r2SCAN+U run on CsNaPuF₆ in #163 finished: other spins edge below the valence band top = 2.06 eV, other spins edge above the conduction band bottom = 0.98 eV
r²SCAN run on Fr₃Lu(PO₄)₂ in #164 finished: electrons per atom (filled shells, O 2p) = 5.1, band centre from the valence band top (filled shells, O 2p) = -2.29 eV